formula, symmetry, system, theory, remark, result
intermetallic VPd6CuAu, "Cm, no. 8", -, DFT (PBEsol), -, V/N 14.3 Å³/atom
intermetallic Y4PdZn2Al, -, "(10-10) surface slab, film thickness ~7 Å, {211}-oriented with respect to the parent cubic axes, Ga in place of the outermost Al", DFT (PBEsol), -, DOS near E_F (about ±0.2 eV) 0.890 states/eV per atom
yttrium platinum telluride Y2PtTe, "R-3m, no. 166", -, SevenNet-0 (machine-learned potential), -, V/N 28.3 Å³/atom
copper zinc oxide Cu5ZnO8, "F-43m, no. 216", "neutral Zn-on-Cu antisite defect (4-fold site), calculated in a cell of 28 atoms", PBEsol+DMFT, -, largest screened d-shell local moment in the paramagnetic phase 1.649 μB; largest instantaneous d-shell magnetic moment 1.726 μB
intermetallic Co2Al3, "R-3m, no. 166", "(10-11) surface plane, 7.1 Å slab", r2SCAN+rVV10, -, DOS near E_F (about ±0.2 eV) 0.410 states/eV per atom; electron spin polarization in an energy window around E_F -1.13 %; largest atomic spin magnetic moment 1.807 μB
intermetallic Zr2TaRh, "P4/mmm, no. 123", "Ta-site W, site fraction 1/8", BEEF-vdW, doubtful: it includes the strain energy of another functional's geometry, ΔE_sub 0.08 eV
MgMnF4, C2/c, -, r2SCAN meta-GGA, -, largest atomic spin magnetic moment 4.443 μB
O5Si2Zn, "Cmcm, no. 63", -, MACE-MPA-0+D3(BJ) (machine-learned potential), -, formation enthalpy -2.43 eV per atom
germanium monosulfide (GeS), "Cmcm, no. 63", -, vdW-DF3-opt2, -, DOS near E_F (about ±0.4 eV) 0.084 states/eV per atom
intermetallic Mg2PdBi, "P4/mmm, no. 123", "(110) surface plane, 4.6 Å slab", r2SCAN meta-GGA, -, surface energy per unit area 0.69 J/m^2
KYIn2Br6, R3, -, DFT (PBEsol), -, a-axis length 7.973 Å; unit-cell edge length c 19.96 Å
Mg2CdZn5O8, Pm, -, SevenNet-l3i5 (machine-learned potential), -, "polycrystalline shear modulus in the Voigt-Reuss-Hill approximation 36.29 GPa; isotropic Young's modulus in the Voigt–Reuss–Hill (VRH) scheme 99.03 GPa; maximum zone-centre vibrational frequency of the computational cell 575.7 cm^-1; E_mix (ref. Mg3Zn5O8 and Cd3Zn5O8, both Pm) 1.437 meV atom⁻¹; Hill-averaged Poisson ratio 0.365; polycrystalline P-wave velocity 5.859 km s⁻¹"